Computed values

When neutral H at an interstitial site in alpha-Ti (36-atom simulation cell, with respect to the elemental phases) is calculated with DFT-PBE, the E_form is -0.40 eV.